## (101̄1)-oriented rhombohedral Au₃Al₂ surface [#166], 10.5 Å slab
hybrid DFT (HSE06) results
WF: 4.5 eV

## Rb4Al5In [Imm2]
DFT (r2SCAN) results
formation energy from the elements: 0.0 eV per atom

## orthorhombic Sr₄Zn₃Ga [#25], neutral v(Zn) (site 1 of 3), cell size N_atoms = 32
DFT (PBEsol) results
N(E) within ~0.4 eV of EF: 0.837 states/eV per atom

## tetragonal Mg₂CuGaS₄ [#121], Pt(Cu), 1/5 substitution
DFT (r2SCAN) results
total spin magnetic moment of the cell: 1 Bohr magnetons
max. atomic spin moment ms: 0.500 Bohr magnetons

## tetragonal K₂PtI₄ [#123]
DFT (PBEsol) results
B0: 10 GPa

## (100)-oriented tetragonal CsAlTe₂ surface [#140], 4.5 Å slab
hybrid DFT (HSE06) results
valence band maximum below the vacuum level: 5.5 eV

## (100)-oriented monoclinic HfPd₂Au₆ surface [#12], 11.7 Å slab
DFT (r2SCAN) results
specific surface energy: 1.1 J/m2

## K2Mg2Si2O7 [P-31m], (10-10) surface, 8.8 Å film
DFT-LDA results
remark: doubtful: it includes the strain energy of another functional's geometry
specific surface energy: 1.1 J/m2

## rhombohedral LiAuH₂ [#166]
r2SCAN+D3(BJ)-ATM results
V/N: 10 A^3/atom

## ErCuPb [P63mc], (10-10) surface, 3.9 Å film
DFT (PBEsol) results
specific surface energy: 1.1 J/m2

## monoclinic CsTl₂NbTeSe₃ [#8]
hybrid DFT (HSE06) results
formation energy from the elements: -0.8 eV per atom

## rhombohedral TaS₂ [#166], Nb(Ta), 1/8 substitution
PET-MAD-S 1.6 (machine-learned potential) results
remark: doubtful: it includes the strain energy of another functional's geometry
substitution energy: 0.0 eV

## (110)-oriented tetragonal TaMo₂ surface [#123], 9.0 Å slab
DFT (r2SCAN) results
mean nearest-neighbor separation: 2.685 Å
extent of the slab's atomic coordinates along the surface normal: 6.770 Å
shortest interatomic distance: 2.624 Å

## IrSn4 [P4/nbm], (100) surface, 6.3 Å film
DFT (r2SCAN) results
remark: doubtful
specific surface energy: 0.6 J/m2

## (100)-oriented tetragonal Sc₄CS₃ surface [#139], 7.6 Å slab
DFT (r2SCAN) results
WF: 2.8 eV

## TaSn2PtSe8 [Pm], sheet, 1 layer
HISS+SOC results
N(E) within ~0.2 eV of EF: 0.191 states/eV per atom

## orthorhombic Ti₃MoC₃ [#63]
PET-OMAD-S (machine-learned potential) results
B0: 231 GPa

## monoclinic ordered Sn₀.₂₅Si₀.₇₅ [#12]
DFT (r2SCAN) results
cell parameter a: 15.11 Å
cell parameter along the b axis: 3.974 Å
unit-cell parameter c: 6.999 Å

## trigonal ordered In₀.₅Ga₀.₅S₀.₅Se₀.₅ [#156], atomically thin sheet, number of layers: 1
rVV10 results
CBM effective mass: 0.19 mₑ

## (112̄0)-oriented trigonal NaAg₂TlSe₂ surface [#164], 11.1 Å slab
SCAN results
valence band maximum below the vacuum level: 4.7 eV

## orthorhombic Nb₈Al [#69], neutral Nb(Al), aluminum-rich, 36 atoms/cell
r2SCAN+SOC results
remark: doubtful: it includes the strain energy of another functional's geometry
defect formation enthalpy ΔHf: 0.5 eV

## tetragonal PdCrO₄ [#109]
hybrid DFT (HSE06) results
N(E) within ~0.4 eV of EF: 0.011 states/eV per atom
max. atomic spin moment ms: 1.849 Bohr magnetons

## hexagonal Bi₂Si₃O₉ [#176], Rh(Si), 1/6 substitution
DD-RSH-CAM results
calculated largest energy gap near the Fermi level: 4.591 eV
calculated electronic gap between occupied and empty levels: 4.591 eV
total spin magnetic moment of the cell: 1 Bohr magnetons
max. atomic spin moment ms: 0.584 Bohr magnetons

## tetragonal ordered Ta₂W₂.₅Mo₀.₅ [#123], Hf(Ta) (site 1 of 2), 1/16 substitution
DFT (PBEsol) results
substitution energy: 0.7 eV